Q: What does DFT-PBEsol give for Pd5Ni7Ti2Sc2 in No. 121 (+3% biaxial strain in the (001) plane, other dimensions held)?
A: The calculated energy gap is 0.0 eV.

Q: What does r2SCAN+D3(BJ)-ATM+SOC give for fcc Ar in No. 225?
A: The average volume per atom is 37 Å^3/atom.

Task: estimate the DFT (LDA) result for CrVP in No. 162.
Answer: calculated energy gap 0.0 eV

Task: estimate the DFT-r2SCAN result for ordered Hf0.5Zr0.5WSi in No. 38.
Answer: theoretical density 11.41 g cm⁻³, average nearest-neighbor distance 2.572 Å, cell length a 3.444 Å, b lattice parameter 4.682 Å, lattice parameter c 12.51 Å and average distance from the Zr site to its 10 nearest neighbors 2.881 Å